Computed values

Calculations on a hydroxyl's H at interstitial H (charge +1) in a-In–Ga–Zn–O with cation ratio In:Ga:Zn = 1:1:2 with r²SCAN (remark: such values missed their lab check, which had only other elements; a learned potential made the glass; some sites include a lasting rearrangement of the glass) yield a size of the quadrupole coupling C_Q of ²H (mean over 23 sites) of 0.245 MHz, a size of the quadrupole coupling C_Q of ²H (lowest of 23 sites) of 0.155 MHz, a size of the quadrupole coupling C_Q of ²H (highest of 23 sites) of 0.307 MHz, a scatter (1σ) of the size of the quadrupole coupling C_Q of ²H (over 23 sites) of 0.045 MHz, a size of the quadrupole coupling C_Q of ²H (mean over the 4 sites where its O is bonded to 1 Ga and 1 Zn) of 0.243 MHz and a size of the quadrupole coupling C_Q of ²H (mean over the 5 sites where its O is bonded to 2 In and 1 Zn) of 0.246 MHz. With r²SCAN, we obtain for an H on metal at an O vacancy holding two H (charge 0) in non-crystalline In-Ga oxide of metal composition In:Ga = 3:1 (remark: such values missed their lab check, which had only other elements; a learned potential made the glass) a size of the quadrupole coupling C_Q of ²H (mean over 8 sites) of 0.069 MHz, a size of the quadrupole coupling C_Q of ²H (lowest of 8 sites) of 0.037 MHz, a size of the quadrupole coupling C_Q of ²H (highest of 8 sites) of 0.106 MHz and a scatter (1σ) of the size of the quadrupole coupling C_Q of ²H (over 8 sites) of 0.025 MHz. With r²SCAN, we obtain for an H on metal at interstitial H (charge -1) in amorphous In-Ga-Zn oxide (In:Ga:Zn = 2:1:1) (remark: such values missed their lab check, which had only other elements; a learned potential made the glass; some sites include a lasting rearrangement of the glass; most sites probably have a lower form) a size of the quadrupole coupling C_Q of ²H (mean over 27 sites) of 0.059 MHz, a size of the quadrupole coupling C_Q of ²H (lowest of 27 sites) of 0.030 MHz, a size of the quadrupole coupling C_Q of ²H (highest of 27 sites) of 0.083 MHz, a scatter (1σ) of the size of the quadrupole coupling C_Q of ²H (over 27 sites) of 0.016 MHz, a size of the quadrupole coupling C_Q of ²H (mean over the 3 sites where it's bonded to 1 In) of 0.056 MHz and a size of the quadrupole coupling C_Q of ²H (mean over the 5 sites where it's bonded to 2 In) of 0.061 MHz. Calculations on a hydroxyl's H at an O vacancy holding two H (charge +2) in a-InGaZnO4 model prepared by cooling at 270 K/ps with r²SCAN (remark: such values missed their lab check, which had only other elements; a learned potential made the glass; some sites include a lasting rearrangement of the glass) yield a size of the quadrupole coupling C_Q of ²H (mean over 8 sites) of 0.251 MHz, a size of the quadrupole coupling C_Q of ²H (lowest of 8 sites) of 0.220 MHz, a size of the quadrupole coupling C_Q of ²H (highest of 8 sites) of 0.267 MHz and a scatter (1σ) of the size of the quadrupole coupling C_Q of ²H (over 8 sites) of 0.019 MHz. Calculations on an H on metal at an O vacancy holding one H (charge +1) in a-In–Ga–Zn–O with cation ratio In:Ga:Zn = 3:2:1 with HSE06 on r²SCAN geometries (remark: such values missed their lab check, which had only other elements; a learned potential made the glass; some sites include a lasting rearrangement of the glass) yield a size of the quadrupole coupling C_Q of ²H (mean over 6 sites) of 0.049 MHz, a size of the quadrupole coupling C_Q of ²H (lowest of 6 sites) of 0.032 MHz, a size of the quadrupole coupling C_Q of ²H (highest of 6 sites) of 0.071 MHz and a scatter (1σ) of the size of the quadrupole coupling C_Q of ²H (over 6 sites) of 0.017 MHz. With LAK on r²SCAN geometries, we obtain for a hydroxyl's H at interstitial H (charge -1; with two electrons trapped on metals) in amorphous In-Ga oxide (In:Ga = 1:1) (remark: such values missed their lab check, which had only other elements; a learned potential made the glass; some sites may ionize in a larger cell; some sites aren't minima in HSE06; most sites include a lasting rearrangement of the glass; most sites are probably less stable than at charge +1) a size of the quadrupole coupling C_Q of ²H (mean over 16 sites) of 0.225 MHz, a size of the quadrupole coupling C_Q of ²H (lowest of 16 sites) of 0.154 MHz, a size of the quadrupole coupling C_Q of ²H (highest of 16 sites) of 0.285 MHz, a scatter (1σ) of the size of the quadrupole coupling C_Q of ²H (over 16 sites) of 0.039 MHz, a size of the quadrupole coupling C_Q of ²H (mean over the 3 sites where its O is bonded to 2 In and 1 Ga) of 0.216 MHz and a size of the quadrupole coupling C_Q of ²H (mean over the 4 sites where its O is bonded to 3 In) of 0.257 MHz. With LAK on r²SCAN geometries, we obtain for an H on metal at interstitial H (charge -1) in non-crystalline Ga-Zn oxide of metal composition Ga:Zn = 5:1 (remark: such values missed their lab check, which had only other elements; a learned potential made the glass; some sites include a lasting rearrangement of the glass; most sites probably have a lower form) a size of the quadrupole coupling C_Q of ²H (mean over 8 sites) of 0.076 MHz, a size of the quadrupole coupling C_Q of ²H (lowest of 8 sites) of 0.040 MHz, a size of the quadrupole coupling C_Q of ²H (highest of 8 sites) of 0.119 MHz and a scatter (1σ) of the size of the quadrupole coupling C_Q of ²H (over 8 sites) of 0.024 MHz. With HSE06 on r²SCAN geometries, we obtain for an H on metal at an O vacancy holding two H (charge 0) in a-In–Ga–Zn–O with cation ratio In:Ga:Zn = 2:1:2 (remark: such values missed their lab check, which had only other elements; a learned potential made the glass; some sites include a lasting rearrangement of the glass) a size of the quadrupole coupling C_Q of ²H (mean over 8 sites) of 0.066 MHz, a size of the quadrupole coupling C_Q of ²H (lowest of 8 sites) of 0.028 MHz, a size of the quadrupole coupling C_Q of ²H (highest of 8 sites) of 0.087 MHz and a scatter (1σ) of the size of the quadrupole coupling C_Q of ²H (over 8 sites) of 0.019 MHz. With LAK on r²SCAN geometries, we obtain for a hydroxyl's H at interstitial H (charge -1; with two electrons trapped on metals) in a-In–Ga–Zn–O with cation ratio In:Ga:Zn = 3:1:1 (remark: such values missed their lab check, which had only other elements; a learned potential made the glass; most sites may ionize in a larger cell; most sites include a lasting rearrangement of the glass; most sites are probably less stable than at charge +1) a size of the quadrupole coupling C_Q of ²H (mean over 15 sites) of 0.257 MHz, a size of the quadrupole coupling C_Q of ²H (lowest of 15 sites) of 0.173 MHz, a size of the quadrupole coupling C_Q of ²H (highest of 15 sites) of 0.302 MHz, a scatter (1σ) of the size of the quadrupole coupling C_Q of ²H (over 15 sites) of 0.037 MHz, a size of the quadrupole coupling C_Q of ²H (mean over the 5 sites where its O is bonded to 2 In) of 0.276 MHz and a size of the quadrupole coupling C_Q of ²H (mean over the 3 sites where its O is bonded to 2 In and 1 Zn) of 0.228 MHz. With LAK on r²SCAN geometries, we obtain for a hydroxyl's H at interstitial H (charge +1) in a-In2O3 (remark: such values missed their lab check, which had only other elements; a learned potential made the glass; some sites aren't minima in HSE06; some sites include a lasting rearrangement of the glass) a size of the quadrupole coupling C_Q of ²H (mean over 16 sites) of 0.237 MHz, a size of the quadrupole coupling C_Q of ²H (lowest of 16 sites) of 0.101 MHz, a size of the quadrupole coupling C_Q of ²H (highest of 16 sites) of 0.299 MHz, a scatter (1σ) of the size of the quadrupole coupling C_Q of ²H (over 16 sites) of 0.051 MHz, a size of the quadrupole coupling C_Q of ²H (mean over the 4 sites where its O is bonded to 2 In) of 0.233 MHz and a size of the quadrupole coupling C_Q of ²H (mean over the 11 sites where its O is bonded to 3 In) of 0.236 MHz.